Computed values

## Rb<sub>4</sub>Re<sub>2</sub>O<sub>9</sub> [C2/c, No. 15]
r2SCAN0 results
cell volume per atom: 18.5 Å3/atom